Calculated properties

Compound  Symmetry  Theory  Result
(0001) Ba2PtAl surface  R3m  r²SCAN+rVV10  E_surf 0.29 J/m2
ScGeSi  Cmcm  r²SCAN+rVV10  magnetization M 0.00 μB per atom